Calculated properties

A15 Cr$_3$Ir, substitutional Pb on the Ir site, 1 out of 8 / DFT-r2SCAN / substitution energy: 2.9 eV
rhombohedral B1 Pt1 (R$\bar{3}$m, No. 166), substitutional Ga on the B site, 1 out of 14 / PET-MAD-S 1.6 (machine-learned potential) / substitution energy: 0.4 eV
orthorhombic ordered Ge$_{0.5}$Si$_{0.5}$O$_2$ (Pmmm, No. 47), substitutional S on the O site (next to 3 Ge), 1 out of 32 / SevenNet-0 (machine-learned potential) / substitution energy: 6.2 eV
tetragonal Ag1 Cu1 In2 Te4 (I$\bar{4}$2m, No. 121), substitutional Zn on the Ag site, 1 out of 4 / PET-OMAD-S (machine-learned potential) / substitution energy: -0.3 eV
NbMo2CrN4 (P3m1), B substituting for N (next to 6 Mo), 1 in 16 / DFT (LDA) (remark: doubtful: it includes the strain energy of another functional's geometry) / substitution energy: 1.0 eV
trigonal In5 Pt1 Y3 (P31m, No. 157), substitutional Zn on the In site (9-fold site), 1 out of 15 / DFT-r2SCAN / substitution energy: 0.1 eV
rock-salt ZrN (Fm-3m), Ce substituting for Zr, 1 in 16 / DFT-r2SCAN / substitution energy: 0.8 eV
tetragonal B2 Cr1 Ta2 (P4/mbm, No. 127), substitutional Mn on the Cr site, 1 out of 6 / rMS-RPBEl (remark: doubtful: it includes the strain energy of another functional's geometry) / substitution energy: -0.1 eV
In2Si2O7 (Fd-3m), Nb substituting for Si, 1 in 8 / r2SCAN+rVV10 / substitution energy: 1.9 eV
Rh2S3 (Pbcn), O substituting for S (site 1 of 2), 1 in 24 / DFT-r2SCAN / substitution energy: 0.2 eV
β-MoB$_2$, substitutional Zr on the Mo site, 1 out of 8 / DFT-r2SCAN / substitution energy: -0.6 eV
monoclinic Ir1 Pd3 Pt4 (C2/m, No. 12), substitutional Zn on the Pd site (next to 4 Pd and 8 Pt), 1 out of 12 / r2SCAN+D3(BJ)-ATM (remark: doubtful: it includes the strain energy of another functional's geometry) / substitution energy: -1.3 eV
chalcopyrite CuInSe$_2$ (I$\bar{4}$2d, No. 122), substitutional Sb on the Se site, 1 out of 16 / DFT-PBEsol / substitution energy: 1.3 eV
trigonal Nb1 P1 V1 (P31m, No. 157), substitutional W on the vanadium site, 1 out of 9 / AM05 (remark: doubtful: it includes the strain energy of another functional's geometry) / substitution energy: 1.0 eV
cinnabar-type HgSe, substitutional Ir on the Hg site, 1 out of 12 / DFT (LDA) / substitution energy: 1.3 eV
tetragonal ordered Mg$_{0.75}$Cd$_{0.25}$Te (P$\bar{4}$m2, No. 115), substitutional Sb on the Te site (next to 2 Cd and 2 Mg), 1 out of 16 / DFT-r2SCAN (remark: doubtful) / substitution energy: 2.2 eV
hexagonal Ag3 Sc1 Zn2 (P6$_3$/mmc, No. 194), substitutional Zr on the Sc site, 1 out of 6 / PET-MAD-S 1.6 (machine-learned potential) / substitution energy: 0.5 eV
tetragonal Ga2 S2 Te1 (I4$_1$md, No. 109), substitutional Na on the Ga site, 1 out of 16 / DFT (LDA) (remark: doubtful: it includes the strain energy of another functional's geometry) / substitution energy: 1.1 eV
Ta3Nb2C2N3 (P3m1), Zr substituting for Ta (site 1 of 3), 1 in 12 / r2SCAN+SOC (remark: doubtful: it includes the strain energy of another functional's geometry) / substitution energy: 0.3 eV
trigonal Be3 Se1 Te5 Zn3 (P3m1, No. 156), substitutional Sb on the Te site (site 5 of 5), 1 out of 15 / BEEF-vdW / substitution energy: 1.2 eV
rhombohedral Mo3 Se4 (R$\bar{3}$, No. 148), substitutional W on the Mo site, 1 out of 12 / DFT-HSE06 (remark: doubtful: the cell isn't fully relaxed) / substitution energy: 0.4 eV
γ-CuTi-type TiAg, substitutional Zr on the Ti site, 1 out of 16 / DFT-HSE06 / substitution energy: 0.1 eV
triclinic C3 Mo2 Zr2 (P$\bar{1}$, No. 2), substitutional Cl on the C site (next to 3 Mo and 3 Zr), 1 out of 15 / DFT-r2SCAN / substitution energy: 2.5 eV
tetragonal Al1 Ga1 N1 P1 (P$\bar{4}$m2, No. 115), substitutional Sn on the Al site, 1 out of 8 / DFT-HSE06 / substitution energy: 2.5 eV